Calculated properties

With r²SCAN+rVV10, we obtain for SrEuBr2F2 in P4mm a proportion of the equilibrium crystal habit covered by {001} faces of 49 %.
Calculations on the rubidium neodymium telluride RbNdTe₄ in P4/nbm (face: (0 0 1)) with r²SCAN+rVV10 yield a proportion of the equilibrium crystal habit covered by {001} faces of 20 %.
Calculations on ilmenite sodium metaantimonate (face: (0 0 1)) with r²SCAN yield a proportion of the equilibrium crystal habit covered by {001} faces of 46 %.
With r²SCAN+rVV10, we obtain for Y2O2BrCl in P4mm (face: (0 0 1)) a proportion of the equilibrium crystal habit covered by {001} faces of 71 %.
With r²SCAN, we obtain for HfSiS in P4/nmm (face: (0 0 1)) a proportion of the equilibrium crystal habit covered by {001} faces of 63 %.
Calculations on the sodium thorium phosphide Na₂ThP₂ in P3̄m1 (face: (0 0 1)) with PBE yield a proportion of the equilibrium crystal habit covered by {001} faces of 54 %.